Computed values

Formula, Symmetry, System, Theory, Result
VNbO4, Cmmm, (001) plane strained biaxially by +2%, MACE-MPA-0 (machine-learned potential), strain energy 7.093 meV atom⁻¹; mean biaxial stress (tension positive) 4.848 GPa
L12 PdPt3, -, shear strain of +2.4% between the [110] and [001] directions, EAM (force field), strain energy 2.206 meV atom⁻¹; shear stress 1.956 GPa
ordered In0.5Ga0.25Al0.25N, P3m1, (11-20) plane strained biaxially by +1%, GFN1-xTB (tight binding), strain energy 1.385 meV atom⁻¹; mean biaxial stress (tension positive) 1.476 GPa
ordered Ga0.875Al0.125Sb, Pmm2, (001) plane strained biaxially by -1.6%, PET-MAD-S 1.6 (machine-learned potential), strain energy 3.537 meV atom⁻¹; mean biaxial stress (tension positive) -1.251 GPa
Y2Sc3N5, R-3m, +1% biaxial strain in the (0001) plane, LDA, strain energy 3.239 meV atom⁻¹; mean biaxial stress (tension positive) 4.358 GPa
BN, P-6m2, shear strain of +2.25% between the [1-100] and [0001] directions, vdW-DF-cx, strain energy 0.117 meV atom⁻¹; shear stress 0.207 GPa
Ruddlesden-Popper Ba2RuO4, -, uniaxial strain ε = -2% along [100], MACE-MPA-0 (machine-learned potential), "strain energy 1.904 meV atom⁻¹; σ (uniaxial, tension positive) -1.930 GPa"
Sn3SeTe2, P-3m1, (0001) plane strained biaxially by +2.4%, PBE, strain energy 7.020 meV atom⁻¹; mean biaxial stress (tension positive) 1.473 GPa
BaPt5, P6/mmm, (11-20) plane strained biaxially by +0.5%, PET-MAD-S 1.6 (machine-learned potential), strain energy 0.788 meV atom⁻¹; mean biaxial stress (tension positive) 1.323 GPa
Pd3Ni3GeSi2, Pm, uniaxial strain ε = +3% along [100], PET-OMat-S (machine-learned potential), "strain energy 2.973 meV atom⁻¹; σ (uniaxial, tension positive) 2.617 GPa"
GeSi2N4, Pm, -1.2% biaxial strain in the (100) plane, PET-OMAD-S (machine-learned potential), strain energy 4.143 meV atom⁻¹; mean biaxial stress (tension positive) -5.011 GPa
CdZnSnO4, Pmma, +1.5% uniaxial strain along [001], PBEsol, "strain energy 0.996 meV atom⁻¹; σ (uniaxial, tension positive) 1.732 GPa"